Calculated properties

monoclinic CsKO (space group #12) | r2SCAN meta-GGA | largest principal effective mass of holes 21.72 m0 | vertical energy spacing from the valence band edge to the next band below 0.15 eV | minimum energy separation to the next conduction band for states near the CBM 1.85 eV | minimum energy spacing between the highest and second-highest valence bands near the band edge 0.01 eV | energy of the lowest opposite-spin conduction state above the conduction band minimum 0.00 eV | depth of the highest opposite-spin valence state below the valence band maximum 0.00 eV